{"formula": "Y3GaSe4S2", "sg": "P1, No. 1", "xc": "PBEsol", "enthalpy of mixing ΔH_mix from the Cmc21 end members Y3GaS6 and Y3GaSe6 [meV/atom]": 4.982}